Q: What does r²SCAN+rVV10 give for the reaction PH3(g) → PH2* + H* (dissociative adsorption; PH2 goes to the Ge atom and H to the Sn atom) at the two atoms of one dimer (bare Ge and bare Sn) on otherwise H-covered Ge(001)-2×1 (2.56 nm² cell)?
A: The R(P-Ge) in the transition-state geometry, new bond is 2.35 Å, the R(H-Sn) in the transition-state geometry, new bond is 2.10 Å, the d(P–H) at the TS (bond cleaved) is 1.68 Å and the lower-bound estimate of the transition structure's imaginary frequency is 819 cm^-1.

Task: estimate the r²SCAN+rVV10 result for the reaction PCl3 → PCl2* + Cl* (opening one of the surface's Si-Ge bonds) on Cl-terminated Si0.5Ge0.5(100)-(2×1) (one Cl per dimer atom) (A = 1.22 nm² per cell) (remark: one random arrangement of the alloy).
Answer: P–Ge separation at the saddle point for the bond that forms 2.87 Å, Cl–Si separation at the saddle point for the bond that forms 2.14 Å, dTS(P–Cl) of the bond cleaved in the reaction 2.66 Å, dTS(Ge–Si) of the bond cleaved in the reaction 3.13 Å, minimum possible magnitude of the transition state's imaginary frequency 135 cm^-1 and zero-point energy of the transition state less that of the separated reactants 0.00 eV